Lu2Zr3C2O4 (P-3m1, trigonal) by r2SCAN -> volume 12.9 Å^3/atom